Simulation summary

Formula; Space group; System; Theory; Cleavage energy [J/m²]
NbSe₂ (niobium diselenide); R-3m, no. 166; 2D sheet, 2L; LDA; 0.26
Cr1 I6 Ti1; R3, no. 146; 2D sheet, 3L; PBE+D3(BJ); 0.29